Computed values

crystal; space group; case; functional; remark; result
FeRh2Al8; Immm; -; DFT (r2SCAN); not the ground state; net moment 0.12 μB per atom
YMn2Al5; I4/mmm; -; HSE12s; -; "density of states within about 0.4 eV of the Fermi level 0.320 states/eV per atom; spin polarisation near the Fermi level -33.85 %; largest spin moment on one atom 4.076 μB"
BaMgS2O8; R-3; -; DFT (r2SCAN); -; "hole mass (harmonic mean over directions) 2.815 m_e; shear modulus (Hill average) 38.49 GPa; Young's modulus (Hill average) 94.98 GPa; elastic constant C11 127.1 GPa; elastic constant C12 30.93 GPa; elastic constant C13 41.02 GPa"
Sr2SiO4; Fddd; Sn on the Si site (Sn_Si), sublattice concentration 1/6; OFR2; doubtful: it includes the strain energy of another functional's geometry; substitution energy 4.79 eV
CuPS3; P4_2/mnm; Se on the S site (Se_S) (2-fold site), sublattice concentration 1/24; hybrid DFT (HSE06); -; substitution energy 0.25 eV
Al4CO4; Cmc2_1; S on the C site (S_C), sublattice concentration 1/4; TM; -; "calculated widest gap near the Fermi level 2.313 eV; calculated gap between filled and empty levels 0.851 eV"
Y3FeAl3Sn2; P-62m; -; PET-OMat-S (machine-learned potential); -; bulk modulus 71 GPa
Sr2Sn2Bi; Cmmm; -; hybrid DFT (HSE06); -; density of states within about 0.2 eV of the Fermi level 0.263 states/eV per atom